formula, symmetry, system, method, Bader charge of Sn [e], magnetic moment of Sn [μB], relaxation volume [Å³], shortest Sn-Si distance [Å], shortest Sn-Zr distance [Å]
ZrSi2, Cmcm, "Sn on Si's site, the lowest of the inequivalent sites", DFT (r2SCAN), -0.29, 0, 9.0, 2.71, 2.90